Computed values

Crystal; Theory; Electrons per atom (filled shells, S 3p); Band centre from the valence band top (filled shells, S 3p) [eV]
parapierrotite (TlSb5S8); r²SCAN+rVV10; 4.6; -2.46